First-principles data

* orthorhombic Mo$_{10}$Ge$_{3}$Si$_{3}$ (Fmm2): SCAN DOS near E$_{F}$ (about ±0.4 eV) 0.582 states/eV per atom